Simulation summary

| Formula | Symmetry | Case | Method | Theoretical band gap [eV] |
|---|---|---|---|---|
| rhombohedral Ca3La2 (11-20) surface | R-3m | thickness t = 7.5 Å | HISS | 0.00 |
| La8Al2Ge | C2/m | - | r²SCAN+SOC | 0.00 |
| Au3Sn4 | - | (100) film, about 8 Å thick (on the ordered crystal's own axes), with In for the outermost Sn | HSE06 hybrid DFT | 0.00 |
| rhombohedral Sn3S4Se2 | R3 | two-dimensional crystal, layer count 2 | HSE06+D3 | 1.91 |
| monoclinic Pt7Ag5 | P2/m | - | HSE12s | 0.00 |
| hexagonal NbCu2 (11-20) surface | P6/mmm | thickness t = 4.2 Å | HSE12s+SOC | 0.00 |
| tetragonal HfCoSi (1 0 0) surface | I4/mmm | thickness t = 9.2 Å | HSE06 hybrid DFT | 0.00 |
| CsHIF7 | P-1 | - | GAM | 4.93 |